HSE06 hybrid DFT run on NbFe2In (space group Fm-3m), under biaxial strain of +1% in the (110) plane finished: lowest optical phonon at the zone centre (negative if imaginary) = 179.9 cm⁻¹
DFT (PBEsol) run on Nb3FeRh2 (space group P4/mmm) finished: lowest optical phonon at the zone centre (negative if imaginary) = 80.83 cm⁻¹
r2SCAN meta-GGA run on Fr3CsBr4Cl4 (space group Amm2) finished: lowest optical phonon at the zone centre (negative if imaginary) = 18.33 cm⁻¹
DFT (PBEsol) run on Rb2Li2CaZnSe4 (space group C222), +3.38% shear strain between [010] and [001] finished: lowest optical phonon at the zone centre (negative if imaginary) = 44.29 cm⁻¹, mean electronic relative permittivity = 4.534, long-wavelength refractive index (mean over directions) = 2.129
r2SCAN meta-GGA run on Li3MoO3F3 (space group R3), biaxially strained by +2% in the (0001) plane, cell otherwise fixed finished: lowest optical phonon at the zone centre (negative if imaginary) = 151.2 cm⁻¹, mean electronic relative permittivity = 2.788, long-wavelength refractive index (mean over directions) = 1.670, birefringence (extraordinary less ordinary index) = -0.130
PET-OMAD-S (machine-learned potential) run on SrZrO2Se (space group P4mm) finished: lowest optical phonon at the zone centre (negative if imaginary) = 104.1 cm⁻¹, mean lattice thermal conductivity at 300 K = 9.876 W/(m K), lattice thermal conductivity across the c axis at 300 K = 11.77 W/(m K), lattice thermal conductivity along the c axis at 300 K = 6.091 W/(m K), mean lattice thermal conductivity at 300 K with a single isotope of each element = 10.05 W/(m K)
r2SCAN meta-GGA run on K2Na2SnO4 (space group C2/m) finished: lowest optical phonon at the zone centre (negative if imaginary) = 116.5 cm⁻¹
r2SCAN meta-GGA run on Li2MgSnS4 (space group P2/m), keeping the Li2MgSnSe4 lattice finished: lowest optical phonon at the zone centre (negative if imaginary) = -90.30 cm⁻¹
GFN1-xTB (tight binding) run on Ga3AlP3Sb (space group Amm2) finished: lowest optical phonon at the zone centre (negative if imaginary) = 35.88 cm⁻¹
HSE06 hybrid DFT run on Pt5Al (space group P-62m) finished: lowest optical phonon at the zone centre (negative if imaginary) = 66.74 cm⁻¹
r2SCAN+D3(BJ) run on F (space group P63/m), at 2 GPa finished: lowest optical phonon at the zone centre (negative if imaginary) = -81.59 cm⁻¹
DFT (PBEsol) run on chalcopyrite copper gallium ditelluride (space group I-42d), uniaxial strain ε = -3% along [110] finished: lowest optical phonon at the zone centre (negative if imaginary) = 54.50 cm⁻¹
PET-OMAD-S+D3(BJ) (machine-learned potential) run on InAl3PSb3 (space group R3m) finished: lowest optical phonon at the zone centre (negative if imaginary) = 37.05 cm⁻¹
SOGGA run on WFe2Ni (space group P4/mmm), at 2.5 GPa finished: lowest optical phonon at the zone centre (negative if imaginary) = 165.1 cm⁻¹
HSE06 hybrid DFT run on FeCuN (space group P4/nmm), at 4 GPa finished: lowest optical phonon at the zone centre (negative if imaginary) = 85.59 cm⁻¹
PET-OMAD-S (machine-learned potential) run on RbMgScCl6 (space group P312) finished: lowest optical phonon at the zone centre (negative if imaginary) = 52.05 cm⁻¹